DFT results

Within r2SCAN, Nb3Pd7Te2 (space group Immm) is found to have a B_0 of 46 GPa.